Computed values

Compound, System, Method, Remark, E(+1/0) − E_V in terms of the 4H-SiC valence band edge [eV]
O vacancy with added 2 H near the interface of SiO2 on the polar faces of 4H-SiC, "0.9 Å into a-SiO2 from interface 1, SiO2/4H-SiC(0001) (Si face)", TASK, one site in one model; one charge is only metastable; the same calculation in HSE06 missed its lab check, -1.00